Calculated properties

[r2SCAN0] rhombohedral LuInScAlO₆ [No. 146]: theoretical band gap Eg = 6.48 eV
[HSE06@PBE] monoclinic CaZrO₃ (calcium zirconium trioxide) [No. 8]: theoretical band gap Eg = 4.94 eV